Be-Ti co-doped wurtzite GaN with 12.5% Be and 12.5% Ti on the cation sites, zero pressure, single Ga$_{36}$Be$_{6}$Ti$_{6}$N$_{48}$ SQS realization, uniform (no nucleation or domain walls) switching through the layered hexagonal structure | r²SCAN (remark: the same calculation in r2SCAN+rVV10 missed its lab check; real films switch at far lower fields) | E$_{c}$ (intrinsic, max. path slope, forward) 27.0 MV/cm | intrinsic switching field from the maximum slope of the energy path, backward 27.1 MV/cm
polar o-HfO$_{2}$ co-doped on the cation sublattice with Mg (6.25%) and Ta (12.5%), unstressed, one Hf$_{26}$Ta$_{4}$Mg$_{2}$O$_{64}$ SQS, uniform polarization inversion, SA-type oxygen displacement across the cation planes, Pbcm structure on the path | GGA-PBEsol (remark: the same calculation in r2SCAN+rVV10 missed its lab check; real films switch at far lower fields) | E$_{c}$ (intrinsic, max. path slope, forward) 17.9 MV/cm | intrinsic switching field from the maximum slope of the energy path, backward 19.7 MV/cm
wurtzite-type GaN with lutetium substituted on 33.3% of the cation sites, (0001) film, -2% biaxial strain, Ga$_{32}$Lu$_{16}$N$_{48}$ SQS cell, homogeneous polarization switching via the h-BN-like structure | r²SCAN (remark: the same calculation in r2SCAN+rVV10 missed its lab check; real films switch at far lower fields) | E$_{c}$ (intrinsic, max. path slope, forward) 36.0 MV/cm | intrinsic switching field from the maximum slope of the energy path, backward 38.1 MV/cm
Mg-Sn co-doped wurtzite GaN with 16.7% Mg and 16.7% Sn on the cation sites, zero pressure, single Ga$_{32}$Mg$_{8}$Sn$_{8}$N$_{48}$ SQS realization, uniform (no nucleation or domain walls) switching through the layered hexagonal structure | r²SCAN+rVV10 (remark: this method missed its lab check; real films switch at far lower fields) | E$_{c}$ (intrinsic, max. path slope, forward) 32.2 MV/cm | intrinsic switching field from the maximum slope of the energy path, backward 32.1 MV/cm
polar o-HfO$_{2}$ co-doped on the cation sublattice with Ba (3.12%) and Nb (6.25%), unstressed, one Hf$_{29}$Nb$_{2}$BaO$_{64}$ SQS, uniform polarization inversion, SA-type oxygen displacement across the cation planes, Pbcm structure on the path | r²SCAN+rVV10 (remark: this method missed its lab check; real films switch at far lower fields) | E$_{c}$ (intrinsic, max. path slope, forward) 16.9 MV/cm | intrinsic switching field from the maximum slope of the energy path, backward 18.0 MV/cm
Ca-Zr co-doped wurtzite AlN with 8.33% Ca and 8.33% Zr on the cation sites, (0001) film, -1% biaxial strain, Al$_{40}$Ca$_{4}$Zr$_{4}$N$_{48}$ SQS cell, homogeneous polarization switching via the h-BN-like structure | r²SCAN (remark: the same calculation in r2SCAN+rVV10 missed its lab check; real films switch at far lower fields) | E$_{c}$ (intrinsic, max. path slope, forward) 35.6 MV/cm | intrinsic switching field from the maximum slope of the energy path, backward 34.3 MV/cm
polar Pca2₁ HfO$_{2}$ containing Ca on 6.25% of cation sites together with compensating O-site vacancies on 3.12% of O sites, Hf$_{30}$Ca$_{2}$O$_{62}$ SQS (one configuration), (001) film strained biaxially by -2%, collective polarization reversal, anions crossing the cation planes, Pbcm-mediated | GGA-PBEsol (remark: the same calculation in r2SCAN+rVV10 missed its lab check; real films switch at far lower fields) | E$_{c}$ (intrinsic, max. path slope, forward) 21.5 MV/cm | intrinsic switching field from the maximum slope of the energy path, backward 21.6 MV/cm
w-ZnO with 12.5% Al and 6.25% compensating vacancies on the cation sublattice, zero pressure, single Zn$_{39}$Al$_{6}$O$_{48}$ SQS realization, uniform (no nucleation or domain walls) switching through the layered hexagonal structure | r²SCAN (remark: the same calculation in r2SCAN+rVV10 missed its lab check; real films switch at far lower fields) | E$_{c}$ (intrinsic, max. path slope, forward) 16.2 MV/cm | intrinsic switching field from the maximum slope of the energy path, backward 14.5 MV/cm
polar orthorhombic ZrO$_{2}$ (space group 29) with a cation-site Ce fraction of 6.25%, Zr$_{30}$Ce$_{2}$O$_{64}$ SQS (one configuration), (111) film strained biaxially by +1%, collective polarization reversal, anions crossing the cation planes, Pbcm-mediated | r²SCAN+rVV10 (remark: this method missed its lab check; real films switch at far lower fields) | E$_{c}$ (intrinsic, max. path slope, forward) 13.8 MV/cm | intrinsic switching field from the maximum slope of the energy path, backward 13.9 MV/cm
polar Pca2₁ ZrO$_{2}$ containing In on 6.25% of cation sites together with compensating O-site vacancies on 1.56% of O sites, Zr$_{30}$In$_{2}$O$_{63}$ SQS (one configuration), (001) film strained biaxially by +2%, collective polarization reversal, anions crossing the cation planes, Pbcm-mediated | GGA-PBEsol (remark: the same calculation in r2SCAN+rVV10 missed its lab check; real films switch at far lower fields) | E$_{c}$ (intrinsic, max. path slope, forward) 16.2 MV/cm | intrinsic switching field from the maximum slope of the energy path, backward 14.1 MV/cm
polar o-HfO$_{2}$ co-doped on the cation sublattice with Ca (3.12%) and Mo (3.12%), stress-free, single Hf$_{30}$CaMoO$_{64}$ special quasirandom structure, collective polarization reversal through the nonpolar tetragonal intermediate | GGA-PBEsol (remark: the same calculation in r2SCAN+rVV10 missed its lab check; real films switch at far lower fields) | E$_{c}$ (intrinsic, max. path slope, forward) 15.2 MV/cm | intrinsic switching field from the maximum slope of the energy path, backward 13.6 MV/cm
polar Pca2₁ ZrO$_{2}$ containing La on 6.25% of cation sites together with compensating O-site vacancies on 1.56% of O sites, (111) epitaxial film, biaxial strain of 0%, alloy modelled by one Zr$_{30}$La$_{2}$O$_{63}$ SQS, spatially uniform switching where the spacer layers turn polar and the polar layers turn into spacers | r²SCAN (remark: the same calculation in r2SCAN+rVV10 missed its lab check; real films switch at far lower fields) | E$_{c}$ (intrinsic, max. path slope, forward) 7.9 MV/cm | intrinsic switching field from the maximum slope of the energy path, backward 2.7 MV/cm
polar Pca2₁ ZrO$_{2}$ containing Sr on 6.25% of cation sites together with compensating O-site vacancies on 3.12% of O sites, Zr$_{30}$Sr$_{2}$O$_{62}$ SQS (one configuration), (001) film strained biaxially by +2%, collective polarization reversal, anions crossing the cation planes, Pbcm-mediated | GGA-PBEsol (remark: the same calculation in r2SCAN+rVV10 missed its lab check; real films switch at far lower fields) | E$_{c}$ (intrinsic, max. path slope, forward) 15.0 MV/cm | intrinsic switching field from the maximum slope of the energy path, backward 15.1 MV/cm
Pca2_1 ZrO$_{2}$:Mg with 3.12% Mg on the cation sublattice and 1.56% compensating plus 1.56% uncompensated V_O on the O sublattice, unstressed, a single quasi-random Zr$_{31}$MgO$_{62}$ supercell, uniform P reversal in which polar and spacer layers trade places | r²SCAN (remark: the same calculation in r2SCAN+rVV10 missed its lab check; real films switch at far lower fields) | E$_{c}$ (intrinsic, max. path slope, forward) 8.4 MV/cm | intrinsic switching field from the maximum slope of the energy path, backward 4.1 MV/cm
polar orthorhombic (Pca21) HfO2 with Gd on 6.25% of the cation sites and compensating vacancies on 1.56% of the O sites, (001) film at -2% biaxial strain, one quasi-random Hf30Gd2O63 cell, uniform polarization reversal with oxygen crossing the cation planes, through Pbcm | GGA-PBEsol (remark: the same calculation in r2SCAN+rVV10 missed its lab check; real films switch at far lower fields) | E$_{c}$ (intrinsic, max. path slope, forward) 21.3 MV/cm | intrinsic switching field from the maximum slope of the energy path, backward 20.8 MV/cm
polar orthorhombic (Pca21) HfO2 with Ti on 6.25% of the cation sites, (001) film at +1% biaxial strain, one quasi-random Hf30Ti2O64 cell, uniform polarization reversal with oxygen crossing the cation planes, through Pbcm | r²SCAN (remark: the same calculation in r2SCAN+rVV10 missed its lab check; real films switch at far lower fields) | E$_{c}$ (intrinsic, max. path slope, forward) 17.4 MV/cm | intrinsic switching field from the maximum slope of the energy path, backward 17.4 MV/cm